Simulation summary

formula & symmetry & case & theory & remark & result & expt. \\
\hline
CeLaSb$_2$Te$_2$ & No. 99 & neutral antisite La on the Ce sublattice ($\mathrm{La_{Ce}}$), cell size N$_{atoms}$ = 24 & PBEsol & - & maximum local spin moment 0.449 μ_B & - \\
Ag & Fm-3m & (110) surface, 8.5 Å film & LDA & - & ⟨d$_{NN}$⟩ 2.768 Å; film thickness (nucleus to nucleus) 6.915 Å; closest atom–atom distance 2.767 Å & - \\
Ti$_3$Nb$_3$Al$_2$C$_4$ & No. 164 & substitutional Sc on the Nb site ($\mathrm{Sc_{Nb}}$) (3-fold site), Sc doping level: 11.1% & PBE+rVV10L & - & near-Fermi-level density of states (DOS, window half-width ≈ 0.4 eV) 0.352 states/eV per atom & - \\
Ta$_2$Si$_3$C$_5$ & No. 156 & - & LDA & - & near-Fermi-level density of states (DOS, window half-width ≈ 0.4 eV) 0.230 states/eV per atom & - \\
Ni$_2$GeSi & No. 25 & (110)-oriented surface, 4.6-Å-thick slab & PBE & - & work function 4.75 eV & - \\
ScZr2C3 & I4/mmm & - & LDA & - & a-axis length 3.264 Å; c-axis length 13.84 Å; D$_{calc}$ 5.935 g/cm³; ⟨d$_{NN}$⟩ 2.299 Å; closest atom–atom distance 2.290 Å & - \\
Cu & Fm-3m & neutral Cu vacancy, 27-atom cell, from the pure elements & PBE+D4 & doubtful: it includes the strain energy of another functional's geometry & formation energy 1.24 eV & Cu (Fm-3m): vacancy formation energy = 1.17 eV (monovacancy, trapping model analysis, positron annihilation) \\
ZrTiO4 & Pmma & (100) surface, 3.9 Å film & r2SCAN+rVV10 & - & surface energy 0.92 J/m² & - \\
tellurium & No. 152 & (0001)-oriented surface, 6.0-Å-thick slab & HSEsol & - & E$_{vac}$ − E$_{CBM}$ 5.57 eV & Te (hexagonal, P3121): electron affinity = 4.44 eV \\
Ce$_2$PAs & No. 166 & (11$\bar{2}$0)-oriented surface, 4.1-Å-thick slab & MACE-MPA-0 (machine-learned potential) & - & surface energy 1.07 J/m² & - \\
Pb$_3$Ge$_2$Si & No. 156 & neutral Pb vacancy ($\mathrm{V_{Pb}}$) (next to 4 Ge), 24-atom cell, chemical potentials of the pure elements & PBEsol & - & formation energy 0.60 eV & - \\
In$_5$GaN$_6$ & No. 157 & (10$\bar{1}$0)-oriented surface, 15.6-Å-thick slab & r2SCAN+D3(BJ) & - & IP 5.34 eV & - \\
cubic aluminum phosphide & - & neutral Al vacancy ($\mathrm{V_{Al}}$), supercell of 54 atoms, under phosphorus-rich conditions & PBE & - & formation energy 3.66 eV & - \\
Sr$_2$HfO$_4$ & No. 55 & (010)-oriented surface, 15.5-Å-thick slab & PET-OMat-S+D3(BJ) (machine-learned potential) & - & surface energy 1.42 J/m² & - \\
Mn$_3$W & No. 225 & - & SevenNet-0 (machine-learned potential) & - & E$_f$ -0.05 eV per atom & - \\
In$_2$SeS & No. 187 & substitutional As on the S site ($\mathrm{As_{S}}$), 1 out of 8 & PBE+D3(BJ) & doubtful: the moment doesn't fit the electron count, so bands are partly filled on this k-mesh & total spin moment m$_s$ of the cell 0.556 μ_B; maximum local spin moment 0.066 μ_B & - \\
stishovite (silica) & - & (110)-oriented surface, 5.9-Å-thick slab & PBE+D3(BJ) & doubtful: it includes the strain energy of another functional's geometry & surface energy 1.40 J/m² & SiO2 (phase not stated): mean surface energy = 0.307 J/m² (silica) \\
W$_3$Mo$_5$N$_8$ & No. 156 & substitutional O on the N site ($\mathrm{O_{N}}$) (site 5 of 8), O doping level: 12.5% & SCAN & - & near-Fermi-level density of states (DOS, window half-width ≈ 0.4 eV) 0.426 states/eV per atom & - \\
IrPtO$_4$ & No. 65 & (100)-oriented surface, 6.4-Å-thick slab & MACE-MPA-0 (machine-learned potential) & - & surface energy 0.91 J/m² & - \\
GaAl & - & (10-10) film, about 8 Å thick ({211} on the underlying cubic axes), with Sn for the outermost Al & PBE & - & work function 3.99 eV & - \\
BaCoFeAs$_2$ & No. 119 & (100)-oriented surface, 3.9-Å-thick slab & BLYP & doubtful & near-Fermi-level density of states (DOS, window half-width ≈ 0.2 eV) 1.497 states/eV per atom & - \\
cubic aluminum arsenide & - & - & PBE & - & theoretical minimum vertical band gap 1.734 eV & smallest direct gap = 3.03 eV (zincblende, 300 K, excitonic gap, photoluminescence) \\
CoAg & No. 187 & (11$\bar{2}$0)-oriented surface, 5.3-Å-thick slab & PBEsol & - & near-Fermi-level density of states (DOS, window half-width ≈ 0.2 eV) 1.030 states/eV per atom; spin polarization around the Fermi energy -66.68 %; maximum local spin moment 1.756 μ_B & - \\
Li$_{16}$Nb$_2$N$_8$O & No. 148 & - & MACE-MPA-0+D3(BJ) (machine-learned potential) & - & E$_f$ -1.05 eV per atom & - \\
TaNbAl$_{10}$ & No. 149 & - & PBE & - & a-axis length 5.005 Å; c-axis length 9.030 Å & - \\
2H-MoSe2 & P63/mmc & Bi substituting for Mo, 1 in 8 & vdW-DF-C09 & doubtful: it includes the strain energy of another functional's geometry & substitutional energy 5.15 eV & - \\
BiSbSeTe2 & R3m & - & GLLB-SC & doubtful: the gap is so narrow that the bands may be inverted & hole conductivity effective mass (directional harmonic mean) 0.099 m_e & - \\
WMoSSe$_3$ & No. 156 & - & HSE06@PBE & doubtful: the step to a band edge, which was taken from another method's bands, may not hold here & theoretical largest energy gap near the Fermi level 1.228 eV; theoretical electronic gap between occupied and empty levels 1.228 eV & - \\
Ag$_8$OF$_3$ & No. 164 & - & PBEsol & - & near-Fermi-level density of states (DOS, window half-width ≈ 0.4 eV) 0.157 states/eV per atom; enthalpy of mixing ΔH$_{mix}$ from the P$\bar{3}$m1 end members Ag$_2$F and Ag$_2$O -6.797 meV per atom & - \\
C54 TiGe2 & Fddd & (010) surface, 10.7 Å film & r2SCAN & - & near-Fermi-level density of states (DOS, window half-width ≈ 0.2 eV) 0.460 states/eV per atom & - \\
NaPt$_3$B & No. 191 & substitutional Pd on the Pt site ($\mathrm{Pd_{Pt}}$), 1 out of 18 & r2SCAN+D3(BJ)-ATM & - & near-Fermi-level density of states (DOS, window half-width ≈ 0.4 eV) 0.271 states/eV per atom & - \\
chalcopyrite CuInSe2 & I-42d & (110) surface, 6.1 Å film & LDA & - & surface energy 0.53 J/m² & - \\